Calculated properties

Compound  Space group  System  Method  Remark  Result
Bi2AsSe2  C2/m, No. 12  -  TM  -  volume per atom 27.1 A^3/atom
Sc3NiGa2Al3  P-62m  -  r2SCAN  -  cell length a 6.618 Å; unit-cell parameter c 4.032 Å; density 4.494 g cm⁻³; average nearest-neighbour interatomic distance 2.615 Å
WV5C3  P3m1, No. 156  -  PBEsol  -  volume per atom 10.9 A^3/atom
VNb3Ta4  P4/mmm, No. 123  -  HSE06  -  density of states within about 0.2 eV of the Fermi energy 1.189 states/eV per atom
InAuCu2Sn8  I4/mmm  -  r2SCAN  -  volume per atom 25.0 A^3/atom
GaBNAs  Amm2, No. 38  -  vdW-DF  -  hole effective mass (harmonic mean over directions) 0.314 m0
PtRh2Hf3  P4/mmm, No. 123  -  SOGGA11  -  B_0 170 GPa
ordered Ta0.5Nb0.5NiGa  P-4m2, No. 115  -  LDA  -  volume per atom 14.9 A^3/atom
V3Mo3N4  P4mm  -  PET-OMat-S (machine-learned potential)  -  wavenumber of the lowest-lying optical phonon at the Brillouin zone centre (negative if imaginary) 76.78 cm-1
Ta2CaO6  P4/mmm, No. 123  -  mBEEF  doubtful  hole effective mass (harmonic mean over directions) 1.565 m0
SiBiTe3  R-3  -  rVV10  -  hole effective mass (harmonic mean over directions) 0.253 m0; G_H 13.57 GPa; aggregate Young's modulus Y (VRH) 34.74 GPa; elastic stiffness coefficient c11 59.24 GPa; elastic stiffness coefficient c12 19.72 GPa
NiAs-type ScTe  P6_3/mmc, No. 194  (11-20)-plane biaxial strain: -2%  HSE06  -  volume per atom 24.8 A^3/atom
W3Nb2Al  P4/mmm, No. 123  -  r2SCAN  -  computed band-gap energy 0.00 eV
ZrHf2TaN4  P2/m  -  SevenNet-0 (machine-learned potential)  without LO-TO splitting  highest optical phonon frequency at Γ 478 cm-1
ordered Mg0.5Zn0.5S  I-42d, No. 122  uniaxial [110] strain of +1%  HSE06  -  volume per atom 21.4 A^3/atom
MgLiCsO2  C2/m, No. 12  -  MACE-MPA-0 (machine-learned potential)  -  formation enthalpy -2.00 eV per atom